formula & symmetry & method & remark & result & experiment \\
\hline
Rb₂NaBiF₆ & Fm3̄m & HSE & - & theoretical least direct gap 6.50 eV & - \\
ZrPtGa & F-43m & r²SCAN & - & largest atomic moment 0.30 μB; magnetisation 0.19 T; size of the spin polarisation at Fermi level 89 %; lead of parallel spins over the best other order 25.4 meV per magnetic atom & - \\
InVF$_6$ & Imma & r2SCAN+U & the magnetic order is undecided & net moment 0.25 μB/atom & - \\
TlBiO$_2$I & P4/mmm & r2SCAN+rVV10 & - & density 8.83 g/cm³; energy above competing phases 14 meV/atom; cohesive energy 3.44 eV/atom & - \\
LiCoFeF$_6$ & P321 & r2SCAN+U & the magnetic order is undecided & largest atomic moment 4.09 μB; magnetisation 0.16 T; lead of parallel spins over the best other order -27 meV per magnetic atom & - \\
TaBe$_2$C$_2$ & P-3m1 & r²SCAN & - & density 8.66 g/cm³; energy above competing phases 62 meV/atom; cohesive energy 6.54 eV/atom; states at Fermi level 0.19 per eV per atom & - \\
pseudobrookite-type MgTi$_2$O$_5$ & - & r2SCANh & - & energy of formation -3.31 eV/atom & formation enthalpy = -2508.1 kJ/mol (298 K) \\
SrAg$_2$ & Fd-3m & GGA-PBE & - & theoretical band gap 0.00 eV & - \\